Computed values

* RuNi3N (C2/m), (010) surface, 5.9 Å film: DFT (PBE) specific surface energy 1.93 J/m^2